DFT results

Compound, Symmetry, System, Method, Remark, Result
Co, P63/mmc, "under a constant hydrostatic pressure of 4 GPa, in tension along [0001], other stresses relaxed, stress and strain counted from the hydrostatic state", GGA-PBEsol, past the first instability in PBEsol, enthalpy per atom at 27.5% tensile strain relative to zero strain 546.9 meV/atom; enthalpy per atom at 30% tensile strain relative to zero strain 613.2 meV/atom; enthalpy per atom at 32.5% tensile strain relative to zero strain 678.8 meV/atom; enthalpy per atom at 35% tensile strain relative to zero strain 743.7 meV/atom
InAs (indium arsenide), #216, "under a constant hydrostatic pressure of 4 GPa, in tension along [111], other stresses relaxed, stress and strain counted from the hydrostatic state", r²SCAN, -, enthalpy per atom at 1% tensile strain relative to zero strain 0.8 meV/atom; enthalpy per atom at 2.5% tensile strain relative to zero strain 5.3 meV/atom; enthalpy per atom at 5% tensile strain relative to zero strain 21.0 meV/atom; enthalpy per atom at 7.5% tensile strain relative to zero strain 46.9 meV/atom; enthalpy per atom at 10% tensile strain relative to zero strain 82.1 meV/atom; enthalpy per atom at 12.5% tensile strain relative to zero strain 125.6 meV/atom
CoAl, Pm-3m, "under a constant hydrostatic pressure of 8 GPa, in tension along [111], other stresses relaxed, stress and strain counted from the hydrostatic state", r²SCAN, "run without spin, though a magnetic state lies lower at the highest stress", enthalpy per atom at 15% tensile strain relative to zero strain 210.8 meV/atom; enthalpy per atom at 17.5% tensile strain relative to zero strain 267.3 meV/atom; enthalpy per atom at 20% tensile strain relative to zero strain 325.7 meV/atom; enthalpy per atom at 22.5% tensile strain relative to zero strain 385.0 meV/atom; enthalpy per atom at 25% tensile strain relative to zero strain 444.5 meV/atom; enthalpy per atom at 27.5% tensile strain relative to zero strain 503.7 meV/atom